First-principles data

Calculations on TiNiSi4 in F222 (on the lattice of TiNiGe4) with r2SCAN meta-GGA yield a mean NN distance of 2.507 angstrom and an average distance from the Si site to its first coordination shell of 2.843 angstrom.

Calculations on Fe$_{7}$Au$_{9}$ in I4/mmm, #139 (lattice parameters set to Fe$_{7}$Pd$_{9}$ values) with r2SCAN meta-GGA yield a theoretical band gap of 0.00 eV.